DFT results

a single Al adatom at an A step (with a square microfacet), with Mn in every second site of its edge, of Al(111); DFT (PBEsol) (remark: the same calculation in r2SCAN+rVV10 missed its lab check on barriers; the adatom is partly embedded, or the surface buckles under it; the added element's arrangement is assumed); hopping barrier along the step's foot: 0.741 eV
Cu/Cu(111), single adatom at a B-type step with alternating Cu and Bi edge atoms; RPBE (remark: the same calculation in r2SCAN+rVV10 missed its lab check on barriers; the adatom is metastable, as it's lower once it enters or rearranges the surface; it may sink or react before it hops; the adatom is partly embedded, or the surface buckles under it; the added element's arrangement is assumed); hopping barrier along the step's foot: 0.271 eV